DFT results

DFT-r2SCAN gives Mg4Bi2N (I4/mmm) a bulk modulus of 61 GPa.

DFT-r2SCAN predicts that Ga2Al5Sb7 (R3m) (+2% biaxial strain in the (0001) plane, other dimensions held) has a mean distance to the nearest neighbour of 2.690 Å, a shortest distance from Ga to its first shell of neighbours of 2.675 Å and a longest distance from Ga to its first shell of neighbours of 2.712 Å.

mBEEF gives O1 Se2 Te1 Y1 (P4/nmm) (on the lattice of LaTeSe2O) a density of states within about 0.2 eV of the Fermi level of 0.149 states/eV per atom.

rev-vdW-DF2 gives zirconium molybdate (ZrMo2O8) (C2/m) a calculated smallest direct gap of 3.031 eV.

DFT-PBEsol gives a freestanding sheet of ZrSn3Se8 (zirconium tin selenide) a density of states within about 0.2 eV of the Fermi level of 0.116 states/eV per atom.

HSEsol predicts that Hg5PbS3Se3 (P3m1) has a calculated smallest direct gap of 0.439 eV.

SevenNet-l3i5 (machine-learned potential) predicts that Al3 Hf1 Ni1 Pt2 Zr2 (Ima2) has a bulk modulus of 145 GPa.

DFT-r2SCAN predicts that Fe7InN2 (iron indium nitride) (Fm-3m) (+0.75% biaxial strain in the (001) plane) has a density of states within about 0.2 eV of the Fermi level of 0.670 states/eV per atom, a spin polarisation near the Fermi level of -76.75 % and a largest spin moment on one atom of 3.133 μB.

DFT-r2SCAN gives LiGe2 (R-3m) (+1% uniaxial strain along [0001]) a volume of 19.9 Å³/atom.

DFT-r2SCAN predicts that NaBeAs (sodium beryllium arsenide) (P63/mmc) (-2% biaxial strain in the (10-10) plane) has a static dielectric constant of 10.6.

DFT (LDA) predicts that intermetallic Al5MoRh4 (P4/mmm) (on the lattice of Ti5MoRh4) has a magnetic moment of 0.00 μB/atom.

DFT-r2SCAN predicts that ScMoN2 (scandium molybdenum nitride) (R-3m) has a density of states within about 0.2 eV of the Fermi level of 0.355 states/eV per atom and a mean Fermi velocity of 5.377 10⁵ m/s.

DFT-r2SCAN predicts that Cl3 H4 P1 Pb1 (R3) has a hole mass (harmonic mean over directions) of 0.267 m_e.

PET-OMAD-S (machine-learned potential) predicts that As1 Au1 Sb1 (P213) has a lowest optical phonon at the zone centre (negative if imaginary) of 50.49 cm⁻¹.

SevenNet-l3i5 (machine-learned potential) predicts that KTlRuF6 (potassium thallium ruthenium fluoride) (F-43m) has a formation energy of -2.11 eV/atom.

DFT (LDA) predicts that intermetallic CoNi2Ga (P4/mmm) has an elastic constant C12 of 213.3 GPa, an elastic constant C13 of 190.8 GPa, an elastic constant C33 of 307.3 GPa, an elastic constant C44 of 133.1 GPa, a largest spin moment on one atom of 1.062 μB and a magnetocrystalline anisotropy (positive for an easy axis) of 0.060 meV/atom.

DFT (LDA) gives Cs2PbSi (Cmcm) a density of states within about 0.2 eV of the Fermi level of 0.718 states/eV per atom.

PET-OMAD-S (machine-learned potential) gives intermetallic Sr2Zn3Al (P-6m2) (+1% biaxial strain in the (11-20) plane) a volume of 24.9 Å³/atom.

DFT-PBEsol predicts that Ag3 Ba3 Cd2 Ge6 In1 (F222) (+1.12% shear strain between [010] and [100]) has a density of states within about 0.4 eV of the Fermi level of 0.267 states/eV per atom, an energy relative to the unstrained cell of 0.392 meV/atom and a shear stress of 0.482 GPa.

DFT-r2SCAN gives intermetallic LaPd5Al4 (P4/mmm) a volume of 15.9 Å³/atom.

MACE-MPA-0 (machine-learned potential) predicts that AcCd2BiO6 (R3) has a lowest optical phonon at the zone centre (negative if imaginary) of 79.45 cm⁻¹.

DFT-r2SCAN predicts that Ge2 Si1 (I4/mmm) has a volume of 19.3 Å³/atom.

MS0 gives ScCo2Ga4 (I4/mmm) (at 8 GPa) a density of states within about 0.2 eV of the Fermi level of 0.516 states/eV per atom, a spin polarisation near the Fermi level of -34.07 % and a largest spin moment on one atom of 1.275 μB.

DFT-PBEsol predicts that K2AuLiTe2 (potassium gold lithium telluride) (C2/m) has a median energy of the optical transitions of 4.271 eV and a hole mass (harmonic mean over directions) of 0.757 m_e.